Simulation summary

Cu₂MoO₅ [#12]
functional: derived from displacements and Berry phases for the dielectric response (r2SCAN)
mean infrared-active phonon frequency: 136 cm⁻¹

In₂VO₅ [#62]
functional: derived from displacements and Berry phases for the dielectric response (r2SCAN+U)
mean infrared-active phonon frequency: 241 cm⁻¹

Bi₂MgMnO₆ [#15]
functional: derived from displacements and Berry phases for the dielectric response (r2SCAN+U)
mean infrared-active phonon frequency: 95 cm⁻¹

MgNiGe2O6 [C2/c]
functional: derived from displacements and Berry phases for the dielectric response (r2SCAN+U)
mean infrared-active phonon frequency: 324 cm⁻¹

post-perovskite Fe₂O₃ [#63]
functional: derived from displacements and Berry phases for the dielectric response (r2SCAN+U)
mean infrared-active phonon frequency: 179 cm⁻¹

LaVO3 [Pnma]
functional: derived from displacements and Berry phases for the dielectric response (r2SCAN+U)
mean infrared-active phonon frequency: 196 cm⁻¹